First-principles data

orthorhombic Sm$_2$Ir$_2$Cu (Immm), (1 0 1) slab
functional: r2SCAN
E$_{surf}$: 1.42 J m-2

orthorhombic SrCaTi$_2$O$_6$ (Cmcm), (2 0 1) slab
functional: r2SCAN
E$_{surf}$: 1.22 J m-2

rhombohedral ZnGaPS (R3m), (01$\bar{1}$5) slab
functional: r2SCAN
remark: may be polar
E$_{surf}$: 1.00 J m-2

orthorhombic KNd(CO$_3$)$_2$ (Pmn2$_1$), (1 0 1) slab
functional: r2SCAN+rVV10
E$_{surf}$: 0.58 J m-2

rhombohedral Ni$_2$FeSbO$_6$ (R3), (10$\bar{1}$7) slab
functional: r2SCAN+U
E$_{surf}$: 1.27 J m-2

monoclinic NbMo$_4$ (C2/m), (3 1 0) slab
functional: r2SCAN
E$_{surf}$: 3.11 J m-2

HfMn3 (P3m1), (01-12) surface
functional: r2SCAN
E$_{surf}$: 2.19 J m-2

stannite-type CuZn$_2$InSe$_4$, (1 1 0) slab
functional: r2SCAN
E$_{surf}$: 0.42 J m-2

orthorhombic Sc$_4$MgAg$_3$ (Pmmm), (0 1 0) slab
functional: r2SCAN
E$_{surf}$: 1.19 J m-2

orthorhombic AgZnGaTe$_3$ (C222$_1$), (1 0 0) slab
functional: r2SCAN+rVV10
E$_{surf}$: 0.50 J m-2

hexagonal Th$_5$CoSb$_3$ (P6$_3$/mcm), (21$\bar{3}$0) slab
functional: r2SCAN+rVV10
E$_{surf}$: 1.17 J m-2

orthorhombic RbTbZnTe$_3$ (Cmcm), (0 1 0) slab
functional: r2SCAN+rVV10
E$_{surf}$: 0.30 J m-2

trigonal Pd$_4$Cu$_3$Al$_2$ (P$\bar{3}$m1), (01$\bar{1}$2) slab
functional: r2SCAN
E$_{surf}$: 1.70 J m-2

orthorhombic Mn$_5$B$_6$ (Cmmm), (1 1 1) slab
functional: r2SCAN
E$_{surf}$: 2.40 J m-2

monoclinic Ba$_2$P$_2$Se$_6$ (P2$_1$/c), (0 1 0) slab
functional: r2SCAN
E$_{surf}$: 0.31 J m-2

Nb3Mo3AlSn (R3), (0001) surface
functional: r2SCAN+rVV10
E$_{surf}$: 2.81 J m-2

Y2Si3O3N4 (P-421m), (201) surface
functional: r2SCAN
E$_{surf}$: 1.80 J m-2

tetragonal SrMnPF (P4/nmm), (0 0 1) slab
functional: r2SCAN
remark: may be polar
E$_{surf}$: 1.09 J m-2

monoclinic Cd$_2$HfO$_4$ (C2/m), (1 0 0) slab
functional: r2SCAN
E$_{surf}$: 0.69 J m-2

orthorhombic Dy$_3$GaO$_6$ (Cmc2$_1$), (2 2 1) slab
functional: r2SCAN
remark: may be polar
E$_{surf}$: 1.30 J m-2

Ti5Ru3 (P4/mmm), (110) surface
functional: r2SCAN
E$_{surf}$: 2.38 J m-2

orthorhombic Hf$_5$ZnSnSb$_2$ (Cmcm), (1 1 0) slab
functional: r2SCAN
E$_{surf}$: 1.37 J m-2

full-Heusler Ni$_2$MnAl, (1 1 1) slab
functional: r2SCAN
E$_{surf}$: 2.17 J m-2

orthorhombic Nb$_2$Sb$_{24}$O$_{41}$ (P222), (1 0 1) slab
functional: r2SCAN
remark: perhaps lowered by a distortion
E$_{surf}$: 0.28 J m-2